According to HSE06 ΔSCF on r²SCAN+rVV10 geometries, a C atom (in C12H14O3Y; bonded to 3 C and Y; C-C 1.41 to 1.50 Å, C-Y 2.69 Å) of the adsorbed product of the step O-Y(MeCp)2* + O3 → O-Y(MeCp)(MeCpO3)* (earlier: Y(MeCp)3 binds at O-H and loses MeCp as MeCpH) on silanol-terminated SiO2 (α-cristobalite, (101) face) with 4.9 single ≡Si–OH sites per nm² (coverage 0.61 per nm²) (remark: its lab check passed, but had no case like this; the product may have lower forms) has a C 1s BE (vs. E_vac of the adsorbate-free surface, one-point calibration to experiment) of 289.64 eV.